[transition-state theory on r2SCAN+rVV10] non-crystalline SiO2 with 4.1 surface OH groups per square nanometer, reaction MoF6 → MoF5* + F* at a full inhibitor layer of ethanol (bound by EtOH + OH* → C2H5O* + H2O; 3.4 per nm²), less one molecule per cell,, 1.45 nm² cell, gas at 10 Pa (remark: not checked against measurements; one patch of a glass that a learned potential made; the slab has a lower form; with estimated vibrations): log₁₀ of the Arrhenius prefactor for the surface reaction starting from the adsorbed state, in s⁻¹, at 400 °C = 10.6, log10 of the first-order rate constant for reaction of the adsorbed species, in s⁻¹, at 400 °C = 4.9
[transition-state theory on r2SCAN+rVV10] bare Ru(0001) surface, reaction HfCpCl3 → Hf(C5H5)Cl2* + Cl* (HfCpCl3 = trichloro(cyclopentadienyl)hafnium) at a full inhibitor layer of butanethiol (bound by BuSH → C4H9S* + ½ H2; 5.7 per nm²), less one molecule per cell,, 1.57 nm² cell, gas at 10 Pa (remark: not checked against measurements; from a constrained structure, not a true saddle; the inhibitors move aside, over an unknown barrier; the top may be a constrained point on the way into the layer; with estimated vibrations): log₁₀ of the Arrhenius prefactor for the surface reaction starting from the adsorbed state, in s⁻¹, at 250 °C = 12.1, log10 of the first-order rate constant for reaction of the adsorbed species, in s⁻¹, at 250 °C = -0.2